Relaxed structures from a DFT study of the gas-phase abstraction Ta(CH3)3Cl2 + O → Ta(CH2)(CH3)2Cl2 + OH

They can include metastable forms and fragments. Learned potentials proposed many of the starting structures.

The reactants' complex (3 C, 2 Cl, 9 H, 1 O and 1 Ta atoms, triplet), relaxed in ωB97X-D3(BJ):
16
pbc="F F F"
Ta 0.443 -0.463 1.06
C -1.136 -0.909 -0.355
H -1.172 -0.224 -1.217
H -0.911 -1.92 -0.745
H -2.13 -0.944 0.115
C -1.275 1.844 0.921
H -0.837 2.316 1.803
H -2.217 1.304 1.034
H -1.003 2.231 -0.065
C 1.713 -0.438 -1.728
H 2.733 -0.453 -1.341
H 1.262 -1.369 -2.076
H 1.285 0.516 -2.046
Cl 1.735 -2.367 1.057
Cl 1.865 1.383 1.02
O -0.355 -0.508 2.565
